First-principles data

KYbSiS₄ [P2₁] | HSE06 | calculated band gap 2.02 eV; vs experiment: KYbSiS4 (monoclinic): band gap 2.34 eV (single crystal)
CoCrWO₆ [P4₂nm] | r²SCAN+U | calculated band gap 1.20 eV
orthorhombic Ag₈GeS₆ | HSE06 | calculated band gap 1.54 eV; vs experiment: band gap 1.39 eV (single crystal, photocurrent quantum yield spectra)
Sr₂MnRh₃As₄ [P4̄m2] | r2SCAN | calculated band gap 0.00 eV
Zn2CoO4 [P4122] | HSE06 | calculated band gap 2.31 eV
Cu₃MnS₄ [I4̄2m] | HSE06 | calculated band gap 0.00 eV
Pt₅AuZn₆ [Cmmm] | r2SCAN | calculated band gap 0.00 eV
TmTe₃ (thulium tritelluride) [Cmcm] | HSE06 (remark: 4f levels left out) | calculated band gap 0.00 eV
SrCaCu₂O₄ [Amm2] | HSE06 | calculated band gap 3.29 eV
Li₂TlCoO₄ [I4̄2m] | HSE06 | calculated band gap 1.91 eV
Na2CoU2(C2O4)6·4H2O [P-1] | HSE06 | calculated band gap 3.25 eV
Mg₂HfTiN₄ [P2/m] | HSE06 | calculated band gap 1.56 eV
Nd₂OsO₅ [I4/m] | HSE06 (remark: 4f levels left out) | calculated band gap 1.84 eV
HgMnCl₆ [R3̄m] | HSE06 | calculated band gap 1.86 eV
BaAgZn₂ [R3m] | r2SCAN | calculated band gap 0.00 eV
PdAu₂Bi [Pmmn] | r2SCAN | calculated band gap 0.00 eV
BaCaSbI [R3̄m] | HSE06 | calculated band gap 2.44 eV
Ta₂Rh₂GaSb [I4̄2d] | HSE06 | calculated band gap 1.34 eV
Cr2Pu3N6 [I4/mmm] | HSE06 | calculated band gap 0.00 eV
Ba₆MgAg₅ [Cmmm] | r2SCAN | calculated band gap 0.00 eV
Cs₄Pm₃HoS₈ [R3̄m] | HSE06 (remark: 4f levels left out) | calculated band gap 2.97 eV
AuHfF₆ [I4/mmm] | HSE06 | calculated band gap 2.25 eV
Ag3FeV2O8 [C2/c] | HSE06 | calculated band gap 2.82 eV
PtO2(O2) [C2/m] | HSE06 | calculated band gap 3.42 eV